Simulation summary

Formula	Space group	Case	Method	Remark	Result
amorphous InGaZnO4 (cooled at 3 K/ps)	-	O atom (bonded to 2 In and 2 Ga at 1.81 to 2.29 Å), defect-free, quenched sample 8	r²SCAN with semicore states	such values missed their lab check; a learned potential made the glass	¹⁷O quadrupolar coupling constant C_Q -2.13 MHz
amorphous Si2N2O with surface coverages of 1.7 nm⁻² for NH2, 3.4 nm⁻² for OH and 3.4 nm⁻² for NH	-	reaction BuSH → SBu* + H* (by S-H scission, opening one of the surface's Si-N bonds; BuSH = butanethiol), supercell area 1.18 nm², p_gas = 10 Pa	transition-state theory on HSE06-D3(BJ)//r²SCAN+rVV10	r2SCAN+rVV10 missed its lab check on sticking probabilities; its edge-sharing tetrahedra may be unusually reactive; one patch of a glass that a learned potential made; the product can fall back, so it assumes a further step that takes 1 s; the slab has a lower form; with estimated vibrations	log10(r_net / s⁻¹) per site at 150 °C, competing reactions neglected -11.5; log10(r_net / s⁻¹) per site at 250 °C, competing reactions neglected -9.5; log10(r_net / s⁻¹) per site at 350 °C, competing reactions neglected -8.4; log10(r_net / s⁻¹) per site at 450 °C, competing reactions neglected -8.9
SiO2 (amorphous, 4.1 surface OH per nm²)	-	C atom (in a molecule with no bond to the surface; bonded to 2 H, N and C) of intact adsorbed (3-aminopropyl)triethoxysilane, surface concentration Γ = 0.69 nm⁻²	HSE06 ΔSCF on r²SCAN+rVV10 geometries	its lab check passed, but had no case like this; one small patch, and a learned potential made the glass; the surface is metastable, as it has a lower form	C 1s BE (vs. E_vac of the adsorbate-free surface, one-point calibration to experiment) 291.43 eV
monoclinic hafnium oxide	P21/c	point defect P_Hf, off-site P, q = +1, direction-averaged, carrier scattering not included	HSE06 (partly with r²SCAN force constants) + T-matrix and Boltzmann transport	the same calculation in r2SCAN missed its lab check on dopants that give free carriers; the defect's scattering is probably a little low; the host's anharmonic force constants fit less well than usual	phononic thermal conductivity at room temperature with 1 × 10¹⁷ defects per cubic centimeter 13.0 W/(m·K); lattice thermal conductivity κL (300 K, 1e18 defects/cm³) 13.0 W/(m·K); κ_lat(300 K) at a defect concentration of 1×10¹⁹ cm⁻³ 12.2 W/(m·K); lattice thermal conductivity at room temperature for a defect concentration of 1 × 10²⁰ cm⁻³ 8.70 W/(m·K); lattice thermal conductivity (LTC) with 1 × 10^21 defects/cm^3 at room temperature 3.92 W/(m·K)